DFT results

Q: What does DFT-r2SCAN give for TbMn6GaGe5 [P-6m2]?
A: The E_form is -0.29 eV per atom.